Q: What does rev-vdW-DF2 give for the reaction CH3NHCH2CH* → CH3NHCH2C* + H* on Ni(111) (remark: this method missed its lab check)?
A: The activation energy from the adsorbed reactant is 0.42 eV.

Task: estimate the DD-PBE0 on HSE06 geometries result for substitutional Cl in diamond (carbon) (charge +2, spin 1/2, about C3v symmetry, nucleus: C with 4 C at 1.52 to 1.55 Å, 2.28 Å from the atom with the most spin, mean of 3 alike).
Answer: isotropic ¹³C hyperfine coupling constant 28.4 MHz, ¹³C anisotropic hyperfine parameter b (A∥ = a + 2b) 3.13 MHz and local spin population from Voronoi analysis 0.027 electrons

Task: estimate the r2SCAN ΔSCF on r2SCAN+rVV10 geometries result for a surface Ta atom (bonded to 5 N, and to O of the adsorbate; 0.1 Å below the adsorbate-free surface's top heavy atom) beside reacted N2O (split into N2 (on Ta) and O (on Ta)) on clean c-TaN(100) with a distorted structure (adsorbed at an areal density of 0.65/nm²) (remark: its lab check passed, but had no case like this; the thin slab distorts; the surface is metastable, as it has a lower form; the slab is probably too thin, so it may be 0.4 eV off; other products may be lower).
Answer: ΔBE(Ta 4f7/2) vs. the substrate peak 0.65 eV, Ta 4f7/2 XPS shift due to initial-state effects, measured from the substrate's own peak 0.07 eV and Ta 4f7/2 XPS shift due to final-state effects, measured from the substrate's own peak 0.58 eV

Task: estimate the r2SCAN+rVV10 result for the reaction PH3(g) + CH3* → PH2* + CH4(g) (exchange with a surface group; the molecule's H atom bonds to the surface group's C atom, and the rest of the molecule stays on the surface) at a surface Ga atom on otherwise clean GaP(001)-2×4 with mixed dimers (a neighbouring P bears H, 2.36 nm² cell) (remark: not checked against measurements).
Answer: barrier height referenced to the adsorbed state 1.83 eV, transition state energy with respect to the isolated reactants 1.16 eV and reverse barrier from the adsorbed products 2.16 eV